Computed values

Within r2SCAN and r2SCAN+rVV10, NaCl-type RbI is found to have a highest infrared-active longitudinal optical mode frequency of 107 cm⁻¹. Measurements on it find a zone-centre LO phonon of 103 cm⁻¹ (infrared reflectivity oscillator fit). MnIn2F8 (space group No. 12) was studied in r2SCAN+U and HSE06, where its highest infrared-active longitudinal optical mode frequency equals 637 cm⁻¹. YInWO6 (space group No. 102) was studied in r2SCAN, where its highest infrared-active longitudinal optical mode frequency equals 834 cm⁻¹. CuCoSnS4 (space group No. 74) was studied in r2SCAN, where its highest infrared-active longitudinal optical mode frequency equals 401 cm⁻¹.